Calculated properties

Al3Nb (I4/mmm), D022 structure, under a constant hydrostatic tension of 2 GPa, in tension along [001], other stresses relaxed, stress and strain counted from the hydrostatic state by r2SCAN meta-GGA → enthalpy per atom at 1% tensile strain relative to zero strain 1.3 meV/atom, enthalpy per atom at 2.5% tensile strain relative to zero strain 8.0 meV/atom, enthalpy per atom at 5% tensile strain relative to zero strain 30.9 meV/atom, enthalpy per atom at 7.5% tensile strain relative to zero strain 66.7 meV/atom, enthalpy per atom at 10% tensile strain relative to zero strain 113.4 meV/atom, enthalpy per atom at 12.5% tensile strain relative to zero strain 169.1 meV/atom